Mg5PbNb2Ir8 (space group P4/mmm), far pair / DFT-HSE06 (remark: doubtful: the average over energy may be far from the value at the Fermi level itself, and can even change the other way) / electronic DOS in a window of about ±0.4 eV centered on the Fermi energy: 0.250 states/eV per atom
In$_{3}$SbTe$_{2}$ (space group C2/m), P on the Te site, 1 in 10 / PBEsol+D3 / electronic DOS in a window of about ±0.4 eV centered on the Fermi energy: 0.301 states/eV per atom
C$_{4}$CrNb$_{3}$ (space group Pm$\bar{3}$m) / DFT-r2SCAN / electronic DOS in a window of about ±0.4 eV centered on the Fermi energy: 0.329 states/eV per atom / DOS spin polarization near E$_{F}$: 6.11 % / maximum spin magnetic moment on a single atom: 2.421 μ_B
Rh$_{2}$V$_{3}$ (space group Fmmm) / DFT-PBEsol / electronic DOS in a window of about ±0.4 eV centered on the Fermi energy: 1.065 states/eV per atom
CSi$_{5}$ (space group P2/m), neutral C-site vacancy, 48-atom cell / DFT-PBEsol / electronic DOS in a window of about ±0.4 eV centered on the Fermi energy: 0.187 states/eV per atom
AsMn$_{2}$Sb (space group P$\bar{6}$m2) / DFT-PBEsol / electronic DOS in a window of about ±0.4 eV centered on the Fermi energy: 0.754 states/eV per atom / DOS spin polarization near E$_{F}$: -30.67 % / maximum spin magnetic moment on a single atom: 2.768 μ_B
Al$_{2}$In$_{6}$N$_{5}$P$_{3}$ (space group P1), Ge on the Al site (next to 1 N), 1 in 4 / DFT-PBEsol (remark: doubtful: it relaxed to a cell whose proportions differ from the given one's by over 8%) / electronic DOS in a window of about ±0.4 eV centered on the Fermi energy: 0.098 states/eV per atom
Co$_{4}$InO$_{8}$ (space group F$\bar{4}$3m) / DFT-r2SCAN / electronic DOS in a window of about ±0.4 eV centered on the Fermi energy: 0.741 states/eV per atom / DOS spin polarization near E$_{F}$: -44.16 % / maximum spin magnetic moment on a single atom: 0.181 μ_B